DFT results

CuIn2S4 in I41/amd, Mn substitutional on In, 1-in-8 replacement
functional: SevenNet-0 (machine-learned potential)
substitutional energy: -0.2 eV